First-principles data

* Mo(111) surface reaction step Al(CH$_3$)$_2$(s) + MoO$_2$Br$_2$(s) → Al(CH$_3$)$_2$Br(s) + MoO$_2$Br(s), with (s) denoting an adsorbed surface species: rev-vdW-DF2 (remark: this method missed its lab check; the barrier may be too low, as DFT didn't follow the whole path) activation barrier from the separately adsorbed reactants 0.58 eV
* rhodium (111) surface with adsorbed SiF, in-plane cell area 1.01 nm²: rev-vdW-DF2 work function (7.9 per nm²) 5.98 eV, mean Bader charge per adsorbate (7.9 per nm²) 0.86 e, work function (9.9 per nm²) 5.98 eV, mean Bader charge per adsorbate (9.9 per nm²) 0.86 e, work function (12.9 per nm²) 6.33 eV, mean Bader charge per adsorbate (12.9 per nm²) 0.67 e
* clean copper (100) surface, ordered monolayer of the phosphonic acid C12H27O3P (R-PO(OH)2 → RPO3* + H2, R = dodecyl): optB88-vdW on rev-vdW-DF2 geometries (remark: this kind of calculation missed its lab check) packing density with the lowest energy per molecule (out of 3.94, 4.51 and 5.26) 3.94 molecules/nm²
* the gas-phase dissociation SrCl⁺ → Sr⁺ + Cl: ωB97M-V//ωB97X-D3(BJ) (remark: not checked against measurements) dissociation energy at 0 K 4.42 eV
* underdense amorphous InGaZnO$_4$ of density 4.75 g/cm³, O atom (bonded to 1 Ga and 2 Zn; 2.81 Å from the defect) at an O vacancy (charge 0; the missing O was bonded to 2 Ga and 1 Zn; nearest metals Ga at 2.1 Å, Ga at 2.4 Å, Zn at 2.6 Å, In at 3.6 Å and In at 3.6 Å): LAK on r2SCAN geometries (remark: such values missed their lab check; a learned potential made the glass) quadrupole coupling C_Q of ¹⁷O -4.06 MHz
* rutile TiO$_2$ with 2 Ti replaced by Ga and 1 oxygen vacancy in a supercell of 8 formula units, MoO$_2$-clamped (101) epitaxial film, most stable arrangement identified, space group P1, ideal rutile axis convention, fixed-strain monodomain values at 0 K: DFT (PBEsol) (remark: the same calculation in r2SCAN+rVV10 missed its lab check; for one orientation of the dopants; undoped rutile TiO2 comes out much too soft) mean static permittivity 70.4, static permittivity normal to the film 49.4, static permittivity along a 51.5, static permittivity along b 105, static permittivity along c 54.7
* Os (P6$_3$/mmc, hexagonal), slip by 1/3[-12-10] on (10-10), compressed by 3% perpendicular to the plane, with the work term for that constant stress included: LDA on r2SCAN geometries (remark: not checked against measurements) unstable stacking fault energy (also relaxed sideways) 2033 mJ/m²
* aqueous equilibrium [Ti(H2O)7]⁴⁺ + Cl⁻ ⇌ [TiCl(H2O)5]³⁺ + 2 H2O: ωB97M-V/C-PCM//B3LYP-D4 with no outer waters (remark: the same calculation in ωB97M-V/SMD missed its lab check) log10 of the binding constant at 25 °C 22.7
* the gas-phase dissociation TaCl3(NH2) → TaCl3 + NH2: CCSD(T)//ωB97X-D3(BJ) (remark: not checked against measurements; a ground state's spin is unsure) bond dissociation energy at 0 K 4.00 eV
* the gas-phase dissociative ionization e⁻ + SeCl(OEt) → SeCl⁺ + OEt + 2 e⁻: r2SCAN-D4//ωB97X-D3(BJ) (remark: not checked against measurements; a structure keeps a stray imaginary mode) thermochemical threshold energy at 0 K 11.41 eV
* gaseous LaS⁻, anion of: lanthanum monosulfide: ωB97M-V//ωB97X-D3(BJ) ground-state spin multiplicity 1
* HfO$_2$ (polar orthorhombic, Pca2_1) with Y on 6.25% of cation sites and O-site vacancies of which 1.56% of O sites are compensating and 1.56% uncompensated, fully relaxed, one Hf$_{30}$Y$_2$O$_{62}$ SQS, uniform shift-across (SA) switching path through Pbcm, O passing through the cation planes: r2SCAN+rVV10 volume per cation site (at the transition state) 32.54 Å³, calculated band gap (at the transition state) 1.3 eV
* slab model of the orthorhombic Pca21 HfO$_2$ (001) surface (free-standing, 6 cation layers), c-axis polarization, per 26 Å² cell: 1 extra F⁻ on the positive side, 1 F in place of O on the negative side: r2SCAN on r2SCAN+rVV10 geometries (remark: not checked against measurements; rough, as the bare film leaves this phase) energy change from the bare film (per pair of charges put on the faces, taking up HF and giving off H2O, negative if favorable) -1.360 eV
* reaction Zn(Me-amd)(C2H5)* → Zn(C2H5)* + Me-amd* on Ir(111), Me-amd: N,N'-dimethylacetamidinate: harmonic transition-state theory on optB88-vdW//rev-vdW-DF2 (remark: the same calculation in rev-vdW-DF2 missed its lab check on barriers; no saddle was found on the path) log10 of the forward rate constant in s⁻¹ (200 °C) 12.8, log10 of the forward rate constant in s⁻¹ (300 °C) 13.1, log10 of the forward rate constant in s⁻¹ (400 °C) 13.1, log10 of the backward rate constant in s⁻¹ (300 °C, per site at unit coverages) 6.0, log10 of the reaction probability per collision from the gas (300 °C) 0.0
* inward diffusion of B at the Ta(110) surface, 1.6 B atoms/nm², from its most stable site up to 2.15 Å deep to that 2.15 to 4.3 Å deep: BEEF-vdW on rescaled rev-vdW-DF2 geometries (remark: not checked against measurements) overall barrier (without zero-point energy) 1.55 eV
* otherwise H-covered 4H-SiC(11-20), reaction H(g) + CH3* → CH2* + H2(g) (abstraction by a radical) at a surface Si atom, a neighbouring C bears H, 1.07 nm² cell: rev-vdW-DF2//r2SCAN+rVV10 (remark: not checked against measurements) adsorption energy before reaction (negative if bound) -0.03 eV, reaction energy (from the separated reactants to the separated products) -0.29 eV
* self-trapped holes (a peroxide at charge +2) in amorphous In-Ga-Zn oxide (In:Ga:Zn = 1:1:4), mean over sites at the top of the valence band, Fermi level at the conduction band minimum, against the perfect film: DFT (r2SCAN) (remark: a learned potential made the glass; not checked against measurements, and a related check on crystals missed) formation energy (charge +2) 3.03 eV
* diamond cubic Si (Fd$\bar{3}$m, cubic), point defect Mn$_\text{i}$, charge +1, spin 2, about C3v symmetry, nucleus: Si with 4 Si at 2.36 to 2.41 Å and 1 Mn at 2.73 Å, 2.73 Å from the atom with the most spin, mean of 3 alike: r2SCAN on HSE06 geometries net spin on the atom (in its Voronoi cell) 0.030 electrons
* intermetallic CuAl$_2$ (I4/mcm, tetragonal), point defect Mg$_\text{Cu}$: DFT (r2SCAN) (remark: not checked against measurements) solution energy (against bulk Mg and bulk Cu) 1.76 eV
* hydroxylated (101) surface of α-cristobalite SiO$_2$, 4.9 OH nm⁻², all single silanols, reaction O-AlMe(OiPr)* + H2O + H2O → O-Al(OH)(OiPr)* + CH4 + H2O (co-reactant's ligand exchange; following O-H* + AlMe2(OiPr) → O-AlMe(OiPr)* + CH4; the grafted Al is bonded to one O and one OH of the surface), A = 1.63 nm² per surface cell: r2SCAN+rVV10 (remark: this method missed its lab check on barriers) activation barrier (from the adsorbed state) 1.11 eV, transition-state energy (relative to the separated reactants) -0.55 eV, reverse barrier (from the adsorbed products) 1.62 eV
* free pair of neutral iron and iridium atoms, lowest state found, E$_{int}$/V$_{nn}$, with V$_{nn}$ the nuclear repulsion energy: scalar-relativistic r2SCAN (remark: not checked against measurements) screening function (0.3 Å apart) 0.114, screening function (0.35 Å apart) 0.0877, screening function (0.4 Å apart) 0.0678, screening function (0.45 Å apart) 0.0533, screening function (0.5 Å apart) 0.0425, screening function (0.6 Å apart) 0.0275
* reaction Ru(Me-amd)2(CO)2* + H* → Ru(Me-amd)(CO)2* + HMe-amd* on Ru(10-15), HMe-amd: N,N'-dimethylacetamidine, Me-amd: N,N'-dimethylacetamidinate: optB88-vdW//rev-vdW-DF2 (remark: this method puts whole depositions too far uphill) reaction energy (each species adsorbed separately) -1.11 eV
* rutile-type TiO$_2$, (001) film, in-plane lattice fixed 25% of the way from stress-free to that of RuO$_2$, P42/mnm structure: r2SCAN+rVV10 (remark: not checked against measurements) mean bond length of Ti 1.950 Å, shortest bond of Ti 1.946 Å, effective coordination number of Ti 6, largest displacement of Ti from its ideal site 0.00 Å, largest displacement of O from its ideal site 0.01 Å
* intermetallic Al$_3$Sc (Pm$\bar{3}$m, cubic), point defect Rh$_\text{Sc}$, element-rich limits at μ$_i$ = μ$_i$(pure element) or where a vacancy formation energy reaches zero, other compounds neglected: DFT (r2SCAN) (remark: not checked against measurements) solution energy (Al-rich, Rh from bulk Rh) -1.04 eV, solution energy (Sc-rich, Rh from bulk Rh) 0.93 eV